Computed values

When a neutral S-on-Se antisite (site 1 of 3) in In4Se3S [P3m1] (32-atom cell, from the pure elements) is calculated with MACE-MPA-0+D3(BJ) (machine-learned potential), the formation energy E_f is -0.22 eV.